DFT results

Compound, Symmetry, System, Theory, Remark, Result
Ca₃LaRhO₆, #167, p-type conduction, r²SCAN+SOC, -, Seebeck coefficient at 600 K and a carrier concentration of 1e+18 cm⁻³ 776 μV K⁻¹; Seebeck coefficient at 600 K and a carrier concentration of 1e+19 cm⁻³ 578 μV K⁻¹; Seebeck coefficient at 600 K and a carrier concentration of 1e+20 cm⁻³ 379 μV K⁻¹; Seebeck coefficient at 600 K and a carrier concentration of 1e+21 cm⁻³ 181 μV K⁻¹
AgTeF₅, #62, -, r²SCAN+rVV10, has imaginary modes; without LO-TO splitting, top zone-centre optical mode 606 cm-1
FePS, #31, absolute temperature 600 K, DFT (r2SCAN), -, frequency at 50% cumulative lattice thermal conductivity for 100 nm grains 179 cm-1; frequency at 90% cumulative lattice thermal conductivity for 100 nm grains 295 cm-1
LaAlTe₂, #6, -, r²SCAN+rVV10, -, constant-volume specific heat capacity at 298 K 0.227 kJ/(kg K)
CaAgP, #62, -, DFT (r2SCAN), -, average LO phonon energy 34 meV
low-temperature 2H-BaMnO₃, -, absolute temperature 600 K, r²SCAN+U, -, lattice thermal conductivity 6.2 W/mK; κ_L (isotopically pure) 6.3 W/mK; κ_ph with boundary scattering for 100 nm grains 5.6 W/mK; lattice component of thermal diffusivity 2.2 mm²/s; volumetric specific heat at constant volume 2.80 MJ/(m³ K); specific-heat-weighted anharmonic phonon linewidth in percent of frequency 3.9
BiScO₄, #13, absolute temperature 600 K, DFT (r2SCAN), -, median mean free path of heat-carrying phonons 32 nm; median group velocity of heat-carrying phonons 2.8 km s⁻¹; median relaxation time τ of the heat carriers 9.7 ps
YHfF₇, #4, -, DFT (r2SCAN), without LO-TO splitting, top zone-centre optical mode 647 cm-1